DFT results

At the LDA (VWN) level, NbMo<sub>2</sub> (P-3m1, #164) (+2.4% biaxial strain in the (0001) plane ({111} of the parent cubic lattice)) shows an electronic DOS in a window of about ±0.4 eV centered on the Fermi energy of 0.584 states/eV per atom.
At the PBE+rVV10L level, ordered FeSn<sub>0.25</sub>Si<sub>0.75</sub> (R3, #146) shows an electronic DOS in a window of about ±0.4 eV centered on the Fermi energy of 0.817 states/eV per atom, a spin polarisation near the Fermi level of -52.74 % and a largest local magnetic moment (spin contribution) of 1.517 μB.
At the LDA level, In<sub>4</sub>NAs<sub>2</sub>Sb (Pmm2, #25) shows an electronic DOS in a window of about ±0.4 eV centered on the Fermi energy of 0.179 states/eV per atom.
According to MS2, face-centered cubic gold has an electronic DOS in a window of about ±0.4 eV centered on the Fermi energy of 0.275 states/eV per atom.
According to optB86b-vdW, Al substituting for Pb in PbGe11 (P3m1) (1 in 4) has an electronic DOS in a window of about ±0.4 eV centered on the Fermi energy of 0.102 states/eV per atom.
At the PBEsol level, Zr<sub>3</sub>CN<sub>2</sub> (Immm, #71) shows an electronic DOS in a window of about ±0.4 eV centered on the Fermi energy of 0.284 states/eV per atom.
According to BLYP, IrAl (P3m1, #156) (biaxially strained by -3% in the (0001) plane) has an electronic DOS in a window of about ±0.4 eV centered on the Fermi energy of 0.537 states/eV per atom.
At the r2SCAN level, neutral C in an interstitial position (C<sub>i</sub>) in C16 Zr<sub>2</sub>Ni (24 atoms/cell) shows an electronic DOS in a window of about ±0.4 eV centered on the Fermi energy of 1.023 states/eV per atom.